Calculated properties

When Ca on Zr's site next to a vacancy of O in monoclinic ZrO2 (P21/c) (charge -1, spin 1/2, on the O site with 3 Zr at a mean 2.09 Å, about C1 symmetry, nucleus: Zr with 6 O at 2.05 to 2.27 Å, 3.48 Å from the atom with the most spin) is calculated with HSE06 (remark: hardly checked against measurements for such a metal; the orbital term is left out, and may be large; the isotropic part lacks core polarization), the ⁹¹Zr anisotropic hyperfine coupling constant b (A∥ = a + 2b) is -12.1 MHz.